Q: What does transition-state theory on optB88-vdW//r2SCAN+rVV10 give for MoCl5 adsorbed on a full inhibitor layer of (dimethylamino)trimethylsilane (bound by SiMe3(NMe2) → SiC3H9* + C2H6N*; 1.3 per nm²), less one molecule per cell, on bare C54 TiSi2(001) surface (1.57 nm² periodic slab model) (remark: not checked against measurements; the inhibitors move aside, over an unknown barrier; the slab has a lower form; with estimated vibrations)?
A: The activation energy of non-dissociative desorption at 400 °C (Arrhenius) is 7.15 eV, the log10 of the rate constant for non-dissociative desorption in s⁻¹ at 250 °C is -49.6, the log10 of the rate constant for non-dissociative desorption in s⁻¹ at 400 °C is -34.2 and the log10 of the rate constant for non-dissociative desorption in s⁻¹ at 550 °C is -24.4.

Task: estimate the transition-state theory on r2SCAN+rVV10 result for tetrakis(dimethylamido)titanium adsorbed on a full inhibitor layer of acetylacetone (enol) (bound by Hacac → C5H7O2* + ½ H2; 2.5 per nm²), less one molecule per cell, on clean Ru(0001) surface (1.57 nm² periodic slab model) (remark: not checked against measurements; with estimated vibrations).
Answer: activation energy of non-dissociative desorption at 250 °C (Arrhenius) 0.88 eV, log10 of the prefactor of molecular desorption in s⁻¹ at 250 °C 18.8, log10 of the rate constant for non-dissociative desorption in s⁻¹ at 150 °C 8.3, log10 of the rate constant for non-dissociative desorption in s⁻¹ at 250 °C 10.3 and log10 of the rate constant for non-dissociative desorption in s⁻¹ at 350 °C 11.7

Q: What does transition-state theory on r2SCAN+rVV10 give for Mo(CO)6 adsorbed on a full inhibitor layer of 2,2,6,6-tetramethyl-3,5-heptanedione (enol) (bound by Hthd → C11H19O2* + ½ H2; 1.3 per nm²), less one molecule per cell, on clean W(110) surface (1.48 nm² periodic slab model) (remark: not checked against measurements; the adsorbed molecule has taken so much charge that it has all but reacted; with estimated vibrations)?
A: The activation energy of non-dissociative desorption at 250 °C (Arrhenius) is 5.77 eV, the log10 of the prefactor of molecular desorption in s⁻¹ at 250 °C is 19.5, the log10 of the rate constant for non-dissociative desorption in s⁻¹ at 150 °C is -49.3, the log10 of the rate constant for non-dissociative desorption in s⁻¹ at 250 °C is -36.1 and the log10 of the rate constant for non-dissociative desorption in s⁻¹ at 350 °C is -27.2.

Task: estimate the transition-state theory on HSE06-D3(BJ)//r2SCAN+rVV10 result for trimethylgallium adsorbed on a full inhibitor layer of aniline (bound by aniline + OH* → C6H6N* + H2O; 4.5 per nm²), less one molecule per cell, on amorphous Al2O3 with 7.2 OH per nm² (1.11 nm² cell) (remark: not checked against measurements; one patch of a glass that a learned potential made; the slab has a lower form; with estimated vibrations).
Answer: activation energy of non-dissociative desorption at 250 °C (Arrhenius) 0.79 eV, log10 of the rate constant for non-dissociative desorption in s⁻¹ at 150 °C 6.6, log10 of the rate constant for non-dissociative desorption in s⁻¹ at 250 °C 8.5 and log10 of the rate constant for non-dissociative desorption in s⁻¹ at 350 °C 9.7

Q: What does transition-state theory on optB88-vdW//r2SCAN+rVV10 give for dicarbonyl(cyclopentadienyl)(ethyl)ruthenium adsorbed on bare Cu(111) (0.88 nm² cell) (remark: not checked against measurements)?
A: The activation energy of non-dissociative desorption at 250 °C (Arrhenius) is 0.74 eV, the log10 of the rate constant for non-dissociative desorption in s⁻¹ at 150 °C is 8.4, the log10 of the rate constant for non-dissociative desorption in s⁻¹ at 250 °C is 10.1, the log10 of the rate constant for non-dissociative desorption in s⁻¹ at 350 °C is 11.2 and the log10 of the rate constant for non-dissociative desorption in s⁻¹ at 450 °C is 12.0.

Q: What does transition-state theory on rev-vdW-DF2//r2SCAN+rVV10 give for trichloro(cyclopentadienyl)hafnium adsorbed on amorphous SiO2 with 4.1 OH per nm² (1.45 nm² cell) (remark: not checked against measurements; one patch of a glass that a learned potential made; the slab has a lower form)?
A: The activation energy of non-dissociative desorption at 250 °C (Arrhenius) is 0.73 eV, the log10 of the rate constant for non-dissociative desorption in s⁻¹ at 150 °C is 10.3 and the log10 of the rate constant for non-dissociative desorption in s⁻¹ at 250 °C is 12.0.

Task: estimate the transition-state theory on r2SCAN+rVV10 result for RuO4 adsorbed on a full inhibitor layer of pivalic acid (bound by tBuCOOH → C5H9O2* + ½ H2; 3.9 per nm²), less one molecule per cell, on clean (100) surface of TiN (1.78 nm² periodic slab model) (remark: not checked against measurements; its electronic state is in doubt; with estimated vibrations).
Answer: activation energy of non-dissociative desorption at 250 °C (Arrhenius) 4.70 eV, log10 of the prefactor of molecular desorption in s⁻¹ at 250 °C 17.8, log10 of the rate constant for non-dissociative desorption in s⁻¹ at 150 °C -38.2, log10 of the rate constant for non-dissociative desorption in s⁻¹ at 250 °C -27.5 and log10 of the rate constant for non-dissociative desorption in s⁻¹ at 350 °C -20.2

Q: What does transition-state theory on optB88-vdW//r2SCAN+rVV10 give for tetrakis(dimethylamido)hafnium adsorbed on a full inhibitor layer of methoxytrimethylsilane (bound by SiMe3(OMe) + H* → SiC3H9* + CH4O; 2.5 per nm²), less one molecule per cell, on amorphous HfO2 with 6.7 OH per nm² (1.19 nm² cell) (remark: not checked against measurements; one patch of a glass that a learned potential made; with estimated vibrations)?
A: The activation energy of non-dissociative desorption at 250 °C (Arrhenius) is 1.15 eV, the log10 of the rate constant for non-dissociative desorption in s⁻¹ at 150 °C is 5.4, the log10 of the rate constant for non-dissociative desorption in s⁻¹ at 250 °C is 8.1 and the log10 of the rate constant for non-dissociative desorption in s⁻¹ at 350 °C is 9.8.

Q: What does transition-state theory on optB88-vdW//r2SCAN+rVV10 give for bis(tert-butylimido)bis(dimethylamido)molybdenum adsorbed on a full inhibitor layer of acetic acid (bound by AcOH + NH2* → C2H3O2* + NH3; 4.3 per nm²) on amorphous Si3N4 surface with 4.3 NH2 nm⁻² and 4.3 NH nm⁻² (1.16 nm² periodic slab model) (remark: not checked against measurements; crowded by its periodic images; one patch of a glass that a learned potential made; the slab has a lower form; with estimated vibrations)?
A: The activation energy of non-dissociative desorption at 250 °C (Arrhenius) is 1.16 eV, the log10 of the rate constant for non-dissociative desorption in s⁻¹ at 150 °C is 5.9, the log10 of the rate constant for non-dissociative desorption in s⁻¹ at 250 °C is 8.5 and the log10 of the rate constant for non-dissociative desorption in s⁻¹ at 350 °C is 10.3.

Q: What does transition-state theory on r2SCAN+rVV10 give for N,N-dimethylaniline adsorbed on clean Mo(110) surface (1.12 nm² periodic slab model)?
A: The activation energy of non-dissociative desorption at 250 °C (Arrhenius) is 3.60 eV, the log10 of the prefactor of molecular desorption in s⁻¹ at 250 °C is 20.2, the log10 of the rate constant for non-dissociative desorption in s⁻¹ at 150 °C is -22.7, the log10 of the rate constant for non-dissociative desorption in s⁻¹ at 250 °C is -14.5, the log10 of the rate constant for non-dissociative desorption in s⁻¹ at 350 °C is -9.0 and the log10 of the rate constant for non-dissociative desorption in s⁻¹ at 450 °C is -5.0.

Task: estimate the transition-state theory on optB88-vdW//r2SCAN+rVV10 result for MoOCl4 adsorbed on bare Pt(111) (1.07 nm² cell) (remark: not checked against measurements; its electronic state is in doubt).
Answer: activation energy of non-dissociative desorption at 250 °C (Arrhenius) 1.71 eV, log10 of the rate constant for non-dissociative desorption in s⁻¹ at 150 °C -3.2, log10 of the rate constant for non-dissociative desorption in s⁻¹ at 250 °C 0.7, log10 of the rate constant for non-dissociative desorption in s⁻¹ at 350 °C 3.3 and log10 of the rate constant for non-dissociative desorption in s⁻¹ at 450 °C 5.2

Task: estimate the transition-state theory on r2SCAN+rVV10 result for (dimethylamino)trimethylsilane adsorbed on amorphous Si2N2O with 1.7 NH2, 3.4 OH and 3.4 NH per nm² (1.18 nm² cell) (remark: not checked against measurements; one patch of a glass that a learned potential made; the slab has a lower form).
Answer: activation energy of non-dissociative desorption at 250 °C (Arrhenius) 0.70 eV, log10 of the prefactor of molecular desorption in s⁻¹ at 250 °C 18.1, log10 of the rate constant for non-dissociative desorption in s⁻¹ at 150 °C 9.7, log10 of the rate constant for non-dissociative desorption in s⁻¹ at 250 °C 11.3, log10 of the rate constant for non-dissociative desorption in s⁻¹ at 350 °C 12.4 and log10 of the rate constant for non-dissociative desorption in s⁻¹ at 450 °C 13.1

Q: What does transition-state theory on rev-vdW-DF2//r2SCAN+rVV10 give for H2 adsorbed on Si(100)-(2×1), with one H on each dimer atom, carrying the product of Si-H* + RuCpEt(CO)2 → Si-RuEt(CO)2* + CpH (1.18 nm² periodic slab model) (remark: not checked against measurements; includes a rearrangement of the surface)?
A: The activation energy of non-dissociative desorption at 250 °C (Arrhenius) is 0.63 eV, the log10 of the rate constant for non-dissociative desorption in s⁻¹ at 150 °C is 7.9, the log10 of the rate constant for non-dissociative desorption in s⁻¹ at 250 °C is 9.3, the log10 of the rate constant for non-dissociative desorption in s⁻¹ at 350 °C is 10.3 and the log10 of the rate constant for non-dissociative desorption in s⁻¹ at 450 °C is 11.0.

Task: estimate the transition-state theory on rev-vdW-DF2//r2SCAN+rVV10 result for tricarbonyl(trimethylenemethane)ruthenium adsorbed on a full inhibitor layer of (dimethylamino)trimethylsilane (bound by SiMe3(NMe2) + H* → SiC3H9* + C2H7N; 2.7 per nm²), less one molecule per cell, on amorphous WO3 with 4.1 OH/nm² (model of the native oxide on W) (1.46 nm² periodic slab model) (remark: not checked against measurements; one patch of a glass that a learned potential made; with estimated vibrations).
Answer: activation energy of non-dissociative desorption at 250 °C (Arrhenius) 0.52 eV, log10 of the rate constant for non-dissociative desorption in s⁻¹ at 150 °C 11.3 and log10 of the rate constant for non-dissociative desorption in s⁻¹ at 250 °C 12.5

Task: estimate the transition-state theory on r2SCAN+rVV10 result for trichloro(cyclopentadienyl)hafnium adsorbed on Mo native oxide, modeled as a-MoO3 with 4.1 OH/nm² (1.46 nm² periodic slab model) (remark: not checked against measurements; one patch of a glass that a learned potential made).
Answer: activation energy of non-dissociative desorption at 250 °C (Arrhenius) 1.02 eV, log10 of the prefactor of molecular desorption in s⁻¹ at 250 °C 18.2, log10 of the rate constant for non-dissociative desorption in s⁻¹ at 150 °C 6.0, log10 of the rate constant for non-dissociative desorption in s⁻¹ at 250 °C 8.4, log10 of the rate constant for non-dissociative desorption in s⁻¹ at 350 °C 9.9 and log10 of the rate constant for non-dissociative desorption in s⁻¹ at 450 °C 11.0

Task: estimate the transition-state theory on rev-vdW-DF2//r2SCAN+rVV10 result for HfCl4 adsorbed on a full inhibitor layer of bis(dimethylamino)dimethylsilane (bound by SiMe2(NMe2)2 + H* → SiC4H12N* + C2H7N; 1.9 per nm²), less one molecule per cell, on amorphous RuO2 film on Ru(0001) bearing 3.8 OH/nm² (model of the native oxide on Ru) (1.57 nm² periodic slab model) (remark: not checked against measurements; its electronic state is in doubt; one patch of a glass that a learned potential made; with estimated vibrations).
Answer: activation energy of non-dissociative desorption at 250 °C (Arrhenius) 1.65 eV, log10 of the rate constant for non-dissociative desorption in s⁻¹ at 150 °C -0.9, log10 of the rate constant for non-dissociative desorption in s⁻¹ at 250 °C 2.8 and log10 of the rate constant for non-dissociative desorption in s⁻¹ at 350 °C 5.4